1. BaMn2PBi (space group I4mm): MACE-MPA-0 (machine-learned potential) (remark: not the ground state) min. optical phonon freq. at Γ (imag. as negative) 85.94 cm^-1
2. BaSnZrTiO6 (space group P4mm): SevenNet-0 (machine-learned potential) min. optical phonon freq. at Γ (imag. as negative) -129.6 cm^-1
3. CaLiP (space group P63/mmc): PET-OMat-S (machine-learned potential) min. optical phonon freq. at Γ (imag. as negative) 97.31 cm^-1
4. Si3CSe8 (space group C2): DFT-PBEsol min. optical phonon freq. at Γ (imag. as negative) 32.76 cm^-1, relative permittivity εr (electronic contribution, averaged over directions) 5.904, mean long-wavelength refractive index 2.430
5. AgCuS (space group Cmcm), -2% biaxial strain in the (001) plane: DFT-PBEsol min. optical phonon freq. at Γ (imag. as negative) 34.95 cm^-1
6. RbAlS2 (space group P42/m): DFT-PBEsol min. optical phonon freq. at Γ (imag. as negative) 32.93 cm^-1, onset of the high-absorption region (α ≥ 10/μm) 4.378 eV, R(589 nm) 9.580 %, 589 nm refractive index 1.897, imaginary refractive index (589 nm) 0.000, 193 nm refractive index 2.300
7. Fe12Mn3Ni (space group Pm-3m): DFT-PBEsol min. optical phonon freq. at Γ (imag. as negative) 157.2 cm^-1
8. HgZnSeTe (space group P-4m2): PET-OMat-S (machine-learned potential) min. optical phonon freq. at Γ (imag. as negative) 25.49 cm^-1
9. Ba2PtIrSb2 (space group P-6m2): DFT-r2SCAN min. optical phonon freq. at Γ (imag. as negative) 38.78 cm^-1
10. VCoGe (space group P63mc): DFT-PBEsol min. optical phonon freq. at Γ (imag. as negative) 128.9 cm^-1
11. Ta3W3Ti2 (space group Immm): EAM (force field) min. optical phonon freq. at Γ (imag. as negative) 56.94 cm^-1
12. Li2SnF6 (space group P321): DFT-r2SCAN min. optical phonon freq. at Γ (imag. as negative) 63.60 cm^-1, relative permittivity εr (electronic contribution, averaged over directions) 2.103, mean long-wavelength refractive index 1.450, ne − no -0.020